optB88-vdW//r2SCAN+rVV10 gives the reaction [C4H10O3P]* + Mo(CO)6 → [C4H10O3P]Mo(CO)5* + CO at a full inhibitor layer of butylphosphonic acid (bound by BuPO3H2 + OH* → PC4H10O3* + H2O; 5.4 per nm²) on amorphous Al2O3 with 7.2 OH per nm² (1.11 nm² cell) (remark: not checked against measurements; a higher saddle may lie on the way; from a constrained structure, not a true saddle; one patch of a glass that a learned potential made; the constraint may raise the top; the reference layer relaxed to a lower form; the slab has a lower form) a transition-state energy (relative to the separated reactants) of 1.64 eV and an activation barrier (from the adsorbed state) of 2.28 eV.
r2SCAN+rVV10 predicts that the reaction [C2H5S]* + Ru(tmm)(CO)3 → [C2H5S]Ru(tmm)(CO)2* + CO (Ru(tmm)(CO)3 = tricarbonyl(trimethylenemethane)ruthenium) at a full inhibitor layer of ethanethiol (bound by EtSH → C2H5S* + ½ H2; 5.0 per nm²), less one molecule per cell, on pristine TiN(100) (1.78 nm² surface unit cell) (remark: not checked against measurements; an unconfirmed saddle) has a transition-state energy (relative to the separated reactants) of 0.71 eV and an activation barrier (from the adsorbed state) of 1.77 eV.
rev-vdW-DF2//r2SCAN+rVV10 gives the reaction [C6H4N3]* + Hf(NMe2)4 → NMe2* + [C6H4N3]Hf(NMe2)3 (Hf(NMe2)4 = tetrakis(dimethylamido)hafnium) at a full inhibitor layer of benzotriazole (bound by benzotriazole + NH2* → C6H4N3* + NH3; 3.4 per nm²), less one molecule per cell, on amorphous Si3N4 with 4.3 NH2 and 4.3 NH per nm² (1.16 nm² cell) (remark: not checked against measurements; from a constrained structure, not a true saddle; its edge-sharing tetrahedra may be unusually reactive; one patch of a glass that a learned potential made; the slab has a lower form; the top may be a constrained point on the way into the layer) a transition-state energy (relative to the separated reactants) of 0.93 eV.
rev-vdW-DF2 on r2SCAN+rVV10 geometries predicts that the reaction Si-O + H2O → Si-OH + H-O of one molecule with one Si-O bond in amorphous SiO₂ structure of typical density obtained via bond-switching moves (attack at the Si of one SiO4 unit, 1.64 Å bond picked for low final-state energy, leaving O shared by 2 Si with a bridging angle of 143°) (remark: barely checked against measurements; the glass is a bond-switching model; probably about 0.2 eV too low, to judge by coupled cluster on molecules) has a transition-state energy (relative to the free gas and the empty glass) of 0.77 eV and an activation barrier (from the molecule's lowest state beside the bond) of 0.95 eV.
HSE06-D3(BJ)//r2SCAN+rVV10 predicts that the reaction O-H* + Hf(NMe2)4 → O-Hf(NMe2)3* + HNMe2 (Hf(NMe2)4 = tetrakis(dimethylamido)hafnium) at a full inhibitor layer of ethanethiol (bound by EtSH + OH* → C2H5S* + H2O; 3.3 per nm²) on non-crystalline HfO₂ with 6.7 surface OH groups per square nanometer (1.19 nm² surface unit cell) (remark: not checked against measurements; from a constrained structure, not a true saddle; one patch of a glass that a learned potential made) has a transition-state energy (relative to the separated reactants) of 0.10 eV, an activation barrier (from the adsorbed state) of 1.03 eV and a shift of the transition-state energy by the inhibitor (inhibited less uninhibited surface, each at its best site) of 2.15 eV.
rev-vdW-DF2//r2SCAN+rVV10 gives the reaction Ru(tmm)(CO)3 → Ru(tmm)(CO)2* + CO* (Ru(tmm)(CO)3 = tricarbonyl(trimethylenemethane)ruthenium) at a full inhibitor layer of pentanenitrile (bound by BuCN → C5H8N* + ½ H2; 2.5 per nm²) on bare Ru(0001) (1.57 nm² cell) (remark: not checked against measurements; from a constrained structure, not a true saddle; the inhibitors move aside, over an unknown barrier; the top may be a constrained point on the way into the layer) a transition-state energy (relative to the separated reactants) of 0.61 eV and a shift of the transition-state energy by the inhibitor (inhibited less uninhibited surface, each at its best site) of 3.95 eV.
optB88-vdW//r2SCAN+rVV10 gives the reaction Cl* + Si2H6 → H* + SiH2(SiH3)Cl on Si(100) (2×1) reconstructed surface with every dimer atom capped by one Cl (1.18 nm² surface unit cell) (remark: r2SCAN+rVV10 missed its lab check on barriers) a transition-state energy (relative to the separated reactants) of 1.15 eV.
r2SCAN+rVV10 predicts that the reaction pyridine → C5H4N* + H* (by C-H scission) on wurtzite CoO(0001) with 5.7 bridging OH per nm² (a model of native cobalt oxide) (1.40 nm² surface unit cell) (remark: this method missed its lab check on barriers; a lower path may exist; other bonds change too) has a transition-state energy (relative to the separated reactants) of -0.18 eV.
r2SCAN+rVV10 predicts that the reaction Mo(NMe2)4 → Mo(NMe2)3* + NMe2* (Mo(NMe2)4 = tetrakis(dimethylamido)molybdenum) at a full inhibitor layer of acetylacetone (enol) (bound by Hacac → C5H7O2* + ½ H2; 2.7 per nm²) on clean tungsten (110) surface (1.48 nm² surface unit cell) (remark: not checked against measurements; a structure isn't fully relaxed; from a constrained structure, not a true saddle; its electronic state is in doubt; the inhibitors move aside, over an unknown barrier) has a transition-state energy (relative to the separated reactants) of 5.10 eV, an activation barrier (from the adsorbed state) of 5.83 eV and a shift of the transition-state energy by the inhibitor (inhibited less uninhibited surface, each at its best site) of 9.91 eV.
rev-vdW-DF2 on r2SCAN+rVV10 geometries predicts that the reaction Si-N + H2 → Si-H + H-N of one molecule with one Si-N bond in amorphous silicon nitride with 20 at.% incorporated H (SiN:H, simulated as Si₄₄N₆₂H₂₆) (for one 1.88 Å Si–N bond chosen for its low-energy transition state, attacked Si coordinated by 4 N, leaving N by 3 Si, Si–N–Si angles 119° and 129° to that bond) (remark: barely checked against measurements; the glass is a bond-switching model; probably about 0.2 eV too low, to judge by coupled cluster on molecules; counted from a lower form of the glass) has a transition-state energy (relative to the free gas and the empty glass) of 1.42 eV.
r2SCAN+rVV10 predicts that the reaction Ru(EtCp)2 → Ru(EtCp)* + EtCp* (Ru(EtCp)2 = bis(ethylcyclopentadienyl)ruthenium) at a full inhibitor layer of 1-octanethiol (bound by OctSH → C8H17S* + ½ H2; 6.1 per nm²), less one molecule per cell, on bare Cu(111) (1.48 nm² cell) (remark: not checked against measurements; from a constrained structure, not a true saddle; the inhibitors move aside, over an unknown barrier) has a transition-state energy (relative to the separated reactants) of 5.66 eV, an activation barrier (from the adsorbed state) of 6.30 eV and a shift of the transition-state energy by the inhibitor (inhibited less uninhibited surface, each at its best site) of 5.79 eV.
ωB97M-V//r2SCAN+rVV10 predicts that the reaction O-H* + HfCl4 → O-HfCl3* + HCl at a full inhibitor layer of (dimethylamino)trimethylsilane (bound by SiMe3(NMe2) + H* → SiC3H9* + C2H7N; 3.0 per nm²) on hydroxylated monoclinic ZrO₂ (1̄11) surface with a bridging OH density of 4.5 nm⁻² (1.33 nm² surface unit cell) (remark: not checked against measurements; a higher saddle may lie on the way; from a constrained structure, not a true saddle; the true top may be higher) has a transition-state energy (relative to the separated reactants) of 0.43 eV, an activation barrier (from the adsorbed state) of 0.83 eV and a shift of the transition-state energy by the inhibitor (inhibited less uninhibited surface, each at its best site) of 2.84 eV.
optB88-vdW//r2SCAN+rVV10 gives the reaction Ru(EtCp)2 → C14H17Ru* + H* (by C-H scission; Ru(EtCp)2 = bis(ethylcyclopentadienyl)ruthenium) at a full inhibitor layer of (dimethylamino)trimethylsilane (bound by SiMe3(NMe2) → SiC5H14N* + ½ H2; 2.0 per nm²), less one molecule per cell, on bare Mo(110) (1.54 nm² cell) (remark: not checked against measurements; an unconfirmed saddle) a transition-state energy (relative to the separated reactants) of -2.37 eV, an activation barrier (from the adsorbed state) of 0.32 eV and a shift of the transition-state energy by the inhibitor (inhibited less uninhibited surface, each at its best site) of 0.12 eV.
PBE0-D3(BJ) on r2SCAN+rVV10 geometries gives the reaction Ge-S + HF → Ge-F + H-S of one molecule with one Ge-S bond in non-crystalline GeS₂ (for one representative 2.26 Å Ge–S bond, attacked Ge coordinated by 4 S, leaving S by 2 Ge, Ge–S–Ge angle 82°) (remark: barely checked against measurements; a learned potential made the glass; probably about 0.2 eV too low, to judge by coupled cluster on molecules) a transition-state energy (relative to the free gas and the empty glass) of 1.25 eV and an activation barrier (from the molecule's lowest state beside the bond) of 1.14 eV.
PBE0-D3(BJ) on r2SCAN+rVV10 geometries gives the reaction Ta-N + H2O → Ta-OH + H-N of one molecule with one Ta-N bond in amorphous Ta3N5 (at one 2.06 Å bond picked for a low transition state, with the attacked Ta bonded to 6 N, and the leaving N to 3 Ta at angles of 103° and 119° to the bond) (remark: barely checked against measurements; a learned potential made the glass; other bonds change too; probably about 0.2 eV too low, to judge by coupled cluster on molecules; the search is unsure in glasses with a metal; the attacked bond doesn't fully break) a transition-state energy (relative to the free gas and the empty glass) of -0.23 eV.
rev-vdW-DF2 on r2SCAN+rVV10 geometries predicts that the reaction Si-O + H2O → Si-OH + H-O of one molecule with one Si-O bond in non-crystalline Hf₂Si₂O₅N₂ (attack on Si in one SiO4 unit, breaking a representative 1.59 Å bond to the O that bridges 1 Si and 1 Hf at 129°) (remark: barely checked against measurements; a learned potential made the glass; probably about 0.2 eV too low, to judge by coupled cluster on molecules; the search is unsure in glasses with a metal; the attacked bond doesn't fully break) has a transition-state energy (relative to the free gas and the empty glass) of 2.01 eV.
HSE06-D3(BJ)//r2SCAN+rVV10 gives the reaction O-H* + AlMe2Cl → O-AlMeCl* + CH4 (first ligand exchange) on non-crystalline Ta₂O₅ with 4.7 surface OH per nm² (surface cell area 1.27 nm²) (remark: r2SCAN+rVV10 missed its lab check on barriers; one patch of a glass that a learned potential made) a transition-state energy (relative to the separated reactants) of -1.62 eV and a reverse barrier (from the adsorbed products) of 0.70 eV.
rev-vdW-DF2//r2SCAN+rVV10 gives the reaction Hf(NMe2)4 → HfC8H24N4(H2)* (in which the surface's O-H bond parts, with what it took from the surface in brackets; Hf(NMe2)4 = tetrakis(dimethylamido)hafnium) at a full inhibitor layer of (dimethylamino)trimethylsilane (bound by SiMe3(NMe2) + H* → SiC3H9* + C2H7N; 2.7 per nm²) on amorphous WO₃ with 4.1 OH/nm² (model of the native oxide on W) (1.46 nm² surface unit cell) (remark: not checked against measurements; a higher saddle may lie on the way; from a constrained structure, not a true saddle; one patch of a glass that a learned potential made) a transition-state energy (relative to the separated reactants) of 2.61 eV and an activation barrier (from the adsorbed state) of 3.18 eV.
r2SCAN on r2SCAN+rVV10 geometries gives the reaction Si-F + H2 → Si-H + HF of one molecule with one Si-F bond in F-doped silicon oxide (SiOF) with 7 at.% F (amorphous Si₃₆F₈O₆₈ model) (for one representative 1.58 Å bond, attacked Si with Si–F 1.58 Å and Si–O 1.61, 1.61 and 1.61 Å, leaving F bonded to 1 Si) (remark: barely checked against measurements; the glass is a bond-switching model; probably about 0.2 eV too low, to judge by coupled cluster on molecules) a transition-state energy (relative to the free gas and the empty glass) of 2.66 eV and an activation barrier (from the molecule's lowest state beside the bond) of 2.70 eV.
rev-vdW-DF2//r2SCAN+rVV10 predicts that the reaction [C6H17N2Si]* + Hf(NMe2)4 → NMe2* + [C6H17N2Si]Hf(NMe2)3* (Hf(NMe2)4 = tetrakis(dimethylamido)hafnium) at a full inhibitor layer of bis(dimethylamino)dimethylsilane (bound by SiMe2(NMe2)2 → SiC6H17N2* + ½ H2; 0.7 per nm²) on clean cobalt (0001) surface (1.47 nm² surface unit cell) (remark: not checked against measurements; from a constrained structure, not a true saddle) has a transition-state energy (relative to the separated reactants) of 1.06 eV and an activation barrier (from the adsorbed state) of 2.68 eV.
r2SCAN on r2SCAN+rVV10 geometries gives the reaction Ti-O + NH3 → Ti-NH2 + H-O of one molecule with one Ti-O bond in non-crystalline TiO₂ (attack at the Ti of one TiO5 unit, 1.79 Å bond picked for low final-state energy, leaving O shared by 2 Ti with a bridging angle of 138°) (remark: barely checked against measurements; a learned potential made the glass; other bonds change too; probably about 0.2 eV too low, to judge by coupled cluster on molecules; the search is unsure in glasses with a metal; the attacked bond doesn't fully break) a transition-state energy (relative to the free gas and the empty glass) of 1.24 eV and an activation barrier (from the molecule's lowest state beside the bond) of 1.67 eV.
rev-vdW-DF2//r2SCAN+rVV10 predicts that the reaction Ru(EtCp)2 → C14H17Ru* + H* (by C-H scission, and then H2O leaves to the gas; Ru(EtCp)2 = bis(ethylcyclopentadienyl)ruthenium) at a full inhibitor layer of acetylacetone (enol) (bound by Hacac + OH* → C5H7O2* + H2O; 2.8 per nm²) on Cu₂O(100) with 5.6 bridging OH/nm² (model of native copper oxide) (1.43 nm² surface unit cell) (remark: not checked against measurements) has a transition-state energy (relative to the separated reactants) of 2.42 eV, an activation barrier (from the adsorbed state) of 2.98 eV, a shift of the transition-state energy by the inhibitor (inhibited less uninhibited surface, each at its best site) of 1.72 eV, a reaction energy (from the separated reactants to the adsorbed products) of 1.71 eV and a reaction energy (from the separated reactants to the separated products) of 3.18 eV.
r2SCAN on r2SCAN+rVV10 geometries predicts that the reaction Si-N + H2O → Si-OH + H-N of one molecule with one Si-N bond in amorphous SiOCN with 11 at.% H (Si₄₀O₄₀N₁₈C₁₀H₁₄ model) (one reaction site chosen for its low-lying saddle point, scissile bond 1.68 Å, target Si with a first shell of 3 O and 1 N, leaving N with 1 H and 2 Si at 118° and 125° to the scissile bond) (remark: barely checked against measurements; the glass is a bond-switching model; probably about 0.2 eV too low, to judge by coupled cluster on molecules; the attacked bond doesn't fully break) has a transition-state energy (relative to the free gas and the empty glass) of 0.33 eV and an activation barrier (from the molecule's lowest state beside the bond) of 0.80 eV.
PBE0-D3(BJ) on r2SCAN+rVV10 geometries gives the reaction Si-C + H2O → Si-OH + H-C of one molecule with one Si-C bond in organosilicate glass (SiCOH) with CH2 as a quarter of its bridges (modelled as Si32C16O48H32) (at one 1.84 Å bond picked for a low transition state, with the attacked Si bonded to 2 O and 2 C, and the leaving C to 2 H and 2 Si at angles of 105°, 113° and 122° to the bond) (remark: barely checked against measurements; the glass is a bond-switching model; probably about 0.2 eV too low, to judge by coupled cluster on molecules) a transition-state energy (relative to the free gas and the empty glass) of 1.75 eV and an activation barrier (from the molecule's lowest state beside the bond) of 2.14 eV.